Calculated properties

MVS predicts that the (11-20) face of AuSn2Bi (R3m) (6.4 Å film) (remark: doubtful) has a DOS within ~0.2 eV of E_F of 0.452 states/eV per atom.